Computed values

## 180° domain wall on (100) in ferroelectric orthorhombic Pca2_1 HfO2 with N substituted for O at the wall, same tetragonal distortion in both domains, no polar-layer offset, q = -1, defect at nonpolar parent coordinates (0.25, 0.75, 0.25), 3-coordinate O site, 51 Å² of DW per defect, DW motion without O leaving its cation tetrahedron
r²SCAN on r²SCAN+rVV10 geometries results
remark: not checked against measurements; depends on the cell's width
barrier for the same area of wall without the defect: 0.321 eV

## rupture of the Ge–H bond in GeH(GeH3)F-H (a cluster representing germanium) on reaction with OH⁻ in aqueous medium, 3 additional explicit H₂O, etchant at 1 mol L⁻¹, associative reaction path
PBE0-D3(BJ)/SMD//B3LYP-D4 results
remark: this method missed its lab check; no saddle was found, so a constrained structure stands in for it
Gibbs energy of the second transition state relative to the separated reactants (Ge-H breaks, 25 °C): 94.3 kJ/mol

## adsorption layer of CHC on the (210) facet of HfSi (silicon termination, cell edges b < c < a), periodic surface cell of 1.07 square nanometres
r²SCAN+rVV10//rev-vdW-DF2 results
remark: not checked against measurements; at best metastable in rev-vdW-DF2; a forced packing, past saturation
mean formation energy per adsorbate (9.4 per nm², against CH4(g) and H2(g)): 4.10 eV

## tungsten carbide (WC) (P-6m2), boron atoms randomly occupying carbon lattice sites, 24% of C sites, equivalent to 11.8 per 100 total lattice sites, no thermal vibrations, isotropic average
PBEsol + Kubo-Greenwood results
remark: not checked against measurements; the extrapolation to zero broadening is over 20% unsure
residual resistivity: 29.9 μΩ cm
residual resistivity per defect concentration: 2.5 μΩ cm per % of sites

## 4H-silicon carbide, Co at the C position (Co_C), 4H crystal with 1E20 cm-3 defects of charge -1, Co shifted off the k-type C site as in a vacancy-interstitial complex, carrier-phonon scattering omitted, orientation-averaged
PBEsol (partly with r²SCAN force constants) + T-matrix and Boltzmann transport results
remark: the same calculation in r2SCAN missed its lab check on dopants that give free carriers; the defect's scattering is probably a little low; from a small supercell, whose images affect the defect strongly
lattice thermal conductivity at 300 K (with only the defect's force-constant change): 150 W/(m K)

## GaF3(01-12) at its fivefold site, reaction GaCl* + F* + HCl(g) → GaCl2* + HF(g) at a top Ga atom (originally bonded to 5 F), 2.01 nm² cell
RPBE//r²SCAN+rVV10 results
remark: not checked against measurements; a state may be metastable
reaction energy of the ligand's uptake: 0.47 eV

## reaction CHC* → CH* + C* on Si-terminated hexagonal MoSi2(10-11)
harmonic transition-state theory on RPBE//rev-vdW-DF2 results
log10 of the forward rate constant in s⁻¹ (200 °C): -6.7
log10 of the forward rate constant in s⁻¹ (300 °C): -3.2
log10 of the forward rate constant in s⁻¹ (400 °C): -0.7
log10 of the backward rate constant in s⁻¹ (300 °C, per site at unit coverages): -2.0

## β-gallium oxide, Te at the O position (Te_O), charge 0, on the O site with 3 Ga at 1.84 to 1.94 Å, atom: Ga with 3 O at 1.82 to 1.85 Å and 1 Te at 2.43 Å, 2.4 Å from the defect
DFT-r2SCAN results
Bader charge of Ga (ground state): 1.68 e
change in the Bader charge of Ga (from the perfect crystal): -0.23 e

## Ag at the fcc Cu Σ19(331)[1-10] symmetric tilt grain boundary, areal solute density 1/1.11 nm⁻²
RPBE results
remark: the same calculation in r2SCAN missed its lab check
segregation energy from a substitutional site in bulk Cu (negative if bound) (most stable site): -0.27 eV

## amorphous hydrogenated silicon carbide (a-SiC:H) containing 42 at.% hydrogen (Si40C44H60 model), reaction Si-C + H2 → Si-H + H-C of one molecule with one Si-C bond, at one 1.97 Å bond picked for a low transition state, with the attacked Si bonded to 3 C and 1 Si, and the leaving C to 2 H and 2 Si at angles of 103°, 110° and 130° to the bond
rev-vdW-DF2 on r²SCAN+rVV10 geometries results
remark: not checked against measurements; the glass is a bond-switching model
energy of the molecule beside the bond before it reacts (relative to the free gas and the empty glass): 0.79 eV

## gas-phase dissociative electron attachment e⁻ + Hf(SiMe3)Cl3 → Hf(SiMe3)Cl2⁻ + Cl
B2GP-PLYP-D3(BJ)//ωB97X-D3(BJ) results
remark: not checked against measurements; a ground state's spin is unsure
thermochemical threshold energy at 0 K: 4.49 eV

## the gas-phase ion-pair formation e⁻ + C7F8 → C7F7⁺ (SMILES F[C](F)c1c(F)c(F)c(F)c(F)c1F) + F⁻ + e⁻, parent molecule: octafluorotoluene
ωB97M-V//ωB97X-D3(BJ) results
remark: not checked against measurements
thermochemical threshold energy at 0 K: 9.21 eV

## molybdenum phosphide Mo8P5 (Pm)
r²SCAN+rVV10//rev-vdW-DF2 results
remark: not checked against measurements
harmonic enthalpy of formation at 298 K (from solid Mo and black phosphorus): -0.530 eV/atom

## gas-phase abstraction Co(tmeda)Cl2 + SiH3 → Co(tmeda)Cl + SiH3Cl, tmeda: tetramethylethylenediamine
transition-state theory with Eckart tunneling on ωB97M-V//ωB97X-D3(BJ) results
remark: not checked against measurements; in ωB97M-V at 300 °C it's limited by collisions, so only an upper bound; overstated, as the saddle lies below the reactants
log10 of the reaction probability per collision (100 °C, high-pressure limit): 0.0
log10 of the reaction probability per collision (200 °C, high-pressure limit): 0.0
log10 of the reaction probability per collision (300 °C, high-pressure limit): -0.2
log10 of the reaction probability per collision (400 °C, high-pressure limit): -0.6

## hafnium silicate (HfSiO4) (I41/amd), oxygen divacancy (v_O–v_O), charge +1, spin 1/2, about C2v symmetry, nucleus: O with 1 Si at 1.63 Å and 2 Hf at 2.14 to 2.22 Å, 3.51 Å from the atom with the most spin, mean of 4 alike
r²SCAN on HSE06 geometries results
remark: in a test radical the isotropic part was over 25% off the all-electron value
isotropic ¹⁷O hyperfine coupling a: -5.18 MHz
axial ¹⁷O hyperfine coupling b (A∥ = a + 2b): -1.88 MHz

## the Pd3Si-terminated Fe2P-type Pd2Si(0001) / 4 atomic planes of hcp Ru(0001) / Pd3Si-terminated Fe2P-type Pd2Si(0001) junction, listed from the bottom up, matched at 3:19:3 surface cells, strained by up to 3.3%, each crystal's close-packed rows turned from the last one's by 3° then 3°, the two leads aligned
DFT-r2SCAN results
remark: an idealized interface; a lower structure may exist
net Bader charge per area of the lower Pd2Si: 0.3 e/nm²
net Bader charge per area of the Ru: -0.6 e/nm²
net Bader charge per area of the upper Pd2Si: 0.3 e/nm²

## gaseous GeMe3(NHMe), name: trimethyl(methylamino)germane
ωB97M-V//ωB97X-D3(BJ) results
remark: not checked against measurements
vertical ionization energy: 8.36 eV
adiabatic ionization energy: 7.69 eV

## barium titanate (BaTiO3) (P4mm), tetragonal perovskite structure, in tension along [100], other stresses relaxed
DFT-PBEsol results
remark: the same calculation in r2SCAN missed its lab check; in r2SCAN the structure is unstable, or nearly so, even before it's strained; earlier instabilities weren't tested
ideal tensile strength (first peak of the true stress): 21.7 GPa

## SiH2/α-Al2O3(0001) adsorption system, fluorinated surface with 15.3 bridging fluorine atoms/nm², adsorbed as the whole molecule, 0.73 per square nanometre
r²SCAN+rVV10 results
remark: at best metastable, as a reacted form is lower in r2SCAN+rVV10
net Bader charge on the adsorbate: 0.02 e
vacuum level shift on adsorption: 0.19 eV

## the gas-phase reaction PtCl2(PMe3)2 → PtCl2(PMe3) + PMe3
a collision-limit estimate on PBE0-D3(BJ) results
remark: not checked against measurements
log10 of an upper bound on the high-pressure rate constant in s⁻¹ (200 °C): -4.2
log10 of an upper bound on the high-pressure rate constant in s⁻¹ (300 °C): -0.1
log10 of an upper bound on the high-pressure rate constant in s⁻¹ (400 °C): 2.8

## an isolated pair of neutral Ne and Al atoms, lowest electronic state found, relative to the separate atoms
scalar-relativistic ωB97M-V results
remark: not checked against measurements; the basis may hold a barely bound electron too tightly
interaction energy (0.125 Å apart): 6874.6 eV

## clean Si(001)-2×1 with +1.5% in-plane biaxial strain, reaction N (adatom) + Si (top layer) → N (top layer) + Si (adatom) (incorporation of an adatom), 2.44 nm² simulation cell
r²SCAN+rVV10 results
remark: a bare dimer is flat rather than buckled in some state; on this stretched face a flat dimer may be lower
mean length of the N atom's bonds to the host (as an adatom): 1.65 Å
mean length of the N atom's bonds to the host (in the top layer): 1.82 Å

## aqueous cleavage of the Si-H bond of Si(SiH3)(PH2)(OH)-H (a cluster model of silicon with phosphorus) by F⁻, 3 extra explicit H2O, [etchant] = 1 M, associative alternative to the lowest pathway found
ωB97M-V/C-PCM//B3LYP-D4 results
remark: this method missed its lab check
Gibbs energy barrier at 25 °C (largest rise from the reactants or any minimum reached first): 77.6 kJ/mol

## aluminum atom replacing ruthenium at the Σ3 [1-10](111) symmetric tilt grain boundary in RuAl of CsCl type, ruthenium site, 1.2 Å from the GB plane, single antisite in a boundary cell of 0.62 nm²
DFT-r2SCAN results
remark: not checked against measurements
segregation energy from a substitutional site in bulk RuAl (negative if bound): -0.53 eV

## Si(SiH3)2(OH)-H + HO2⁻ reaction (aqueous Si-H oxidation, cluster model of Si), with 3 extra water molecules treated explicitly, 1 mol L⁻¹ etchant, oxidation via a multistep mechanism
B3LYP-D4/C-PCM results
remark: this method missed its lab check
Gibbs energy rise at 25 °C (between the two points that set ωB97M-V's barrier): 62.6 kJ/mol

## otherwise H-covered Ge(001)-2×1, with its top layer of Si, band of the rock of SiH2 bonded to two Ge (one mode per cell) at the reacting site before the step Cl* + H* → HCl(g) (with both atoms from the first of two neighbouring top atoms that aren't dimerised (SiH-Cl and SiH-H); each site atom also has an outer H), 2.6 nm² cell
r²SCAN+rVV10 results
harmonic wavenumber: 377 cm-1
harmonic wavenumber with D in place of H: 295 cm-1

## the transition state of the gas-phase ligand exchange SiF4 + AlH(CH3)2 → SiHF3 + Al(CH3)2F, singlet path, step 1 of 2
ωB97X-D3(BJ) results
Si-F distance (bond that the reaction breaks): 1.61 Å
Si-F Mayer bond order (bond that the reaction breaks): 0.99
Al-H distance (bond that the reaction breaks): 1.61 Å
Al-H Mayer bond order (bond that the reaction breaks): 0.83
Si-H distance (bond that the reaction forms): 2.46 Å
Si-H Mayer bond order (bond that the reaction forms): 0.12

## gas-phase dissociative ionization e⁻ + SnCl3(OEt) → SnCl2(OEt)⁺ + Cl + 2 e⁻
r²SCAN-D4//ωB97X-D3(BJ) results
remark: not checked against measurements
thermochemical threshold energy at 0 K: 11.76 eV

## amorphous Si44O66 (SiOₓ, x = 1.5), reaction Si-Si + HF → Si-F + H-Si of one molecule with one Si-Si bond, at one 2.34 Å bond picked as typical, with the attacked Si bonded to 2 O and 2 Si, and the leaving Si to 4 Si at angles of 96°, 97° and 104° to the bond
r²SCAN on r²SCAN+rVV10 geometries results
remark: the same calculation in r2SCAN+rVV10 missed its lab check on reaction energies; the glass is a bond-switching model
reaction energy (from the free gas and the empty glass, negative if favourable): -0.71 eV

## amorphous multicomponent oxide with In, Ga and Zn cations in a mole ratio of 4:2:3, O atom (bonded to 1 In, 1 Ga and 1 Zn; 3.01 Å from the defect) at interstitial H (charge +1; as a hydroxyl; nearest metals Zn at 2.5 Å, Zn at 2.5 Å, In at 2.5 Å, Ga at 2.8 Å and Ga at 2.8 Å)
DFT-r2SCAN results
remark: such values missed their lab check; a learned potential made the glass
quadrupole coupling C_Q of ¹⁷O: 3.12 MHz
field-gradient asymmetry η: 0.59

## the aqueous cleavage of the Si-N bond of Si(OH)3-NHSiH3 (a cluster model of silicon nitride) by NH3, 3 further explicit waters, etchant at 1 mol/L, associative path
ωB97M-V/C-PCM//B3LYP-D4 results
remark: this method missed its lab check; the change with temperature is unreliable; ωB97M-V's Si-N barriers are far below those from measured etch rates
log10 of the Eyring rate per bond in s⁻¹ (80 °C, 1 mol/L of etchant): -1.6

## amorphous multicomponent oxide with In, Ga and Zn cations in a mole ratio of 1:3:6, O atom (bonded to 1 Ga and 3 Zn; to 1 Ga and 2 Zn without the defect; 2.63 Å from the defect) at interstitial H (charge -1; as H on metal; nearest metals Zn at 1.6 Å, Zn at 1.7 Å, Ga at 2.3 Å, Zn at 2.8 Å and In at 3.1 Å)
HSE06 on r²SCAN geometries results
remark: such values missed their lab check; a learned potential made the glass; usually not the lowest form at this charge
quadrupole coupling C_Q of ¹⁷O: 4.51 MHz